- Sn$_2$InBr$_5$ (space group No. 140), (111)-oriented surface: r2SCAN+rVV10 γ$_{surf}$ 0.25 J/m2